DFT results

crystal & symmetry & method & shear modulus [GPa] & Young's modulus [GPa] & Poisson ratio & density [g/cm³] & hydrostatic bulk modulus [GPa] & universal anisotropy index & experiment \\
\hline
La3Mn4Sn4 & Immm & r2SCAN meta-GGA & 44.7 & 109 & 0.22 & 6.76 & 65.3 & 0.30 & - \\
Pb(OH)I & Pnma & r2SCAN meta-GGA & 11.2 & 29.1 & 0.30 & 6.59 & 24.5 & 0.20 & density 6.827 g/cm³ (iodolaurionite, single crystal, 288 K, specific gravity) \\
MgPtSn2 & Cmcm & r2SCAN meta-GGA & 16.9 & 47.6 & 0.41 & 8.86 & 88.0 & 8.9 & - \\
Nd4Rh4Ge3 & C2/c & r2SCAN meta-GGA & 39.0 & 104 & 0.34 & 8.85 & 106 & 0.38 & - \\